First-principles data

thermal ALD of Ru on Ru(0001) from Ru(MeCp)2, then CH3CH(CH3)OH, doses: 10 Pa for 2 s then 100 Pa for 10 s, with 5 s purges
functional: a mean-field microkinetic model on RPBE//rev-vdW-DF2 (worse than guessing on published processes)
remark: this model missed its lab check; the model has no sink for the precursor's carbon, so any that stays limits growth; no growth of Ru; that may be false, as this functional puts deposition too far uphill
net Ru growth per cycle (100 °C): 0.00 atoms/nm²
net Ru growth per cycle (200 °C): 0.00 atoms/nm²
net Ru growth per cycle (300 °C): 0.00 atoms/nm²
net Ru growth per cycle (400 °C): 0.00 atoms/nm²